Calculated properties

DFT (r2SCAN) predicts that Pt2 Ti5 V1 (P4̄m2) has a density of states at the Fermi energy including spin-orbit interaction of 0.80 per eV per atom and a spin-orbit-corrected cohesive energy E_coh of 5.44 eV per atom. DFT (r2SCAN) predicts that PtGe2 (P-1) has a density of states at the Fermi energy including spin-orbit interaction of 0.27 per eV per atom.